First-principles data

- tetragonal beryllium difluoride in No. 140: HSE06 hybrid DFT heat of formation -3.24 eV per atom; vs measured: BeF2 (quartz type, P3121): formation enthalpy -1026.8 kJ/mol, or -3.5474 eV/atom (298 K)
- monoclinic Na11Mn8(AsO4)As8 in No. 3: r2SCAN meta-GGA theoretical electronic band gap 0.52 eV
- Ni3In in P63/mmc: r2SCAN meta-GGA largest local moment 0.32 μB, magnitude of the spin polarisation P at the Fermi energy 66 %
- triclinic Cs4EuSi2Te6 in No. 1: DFT (PBE) average volume per atom 43.8 Å^3/atom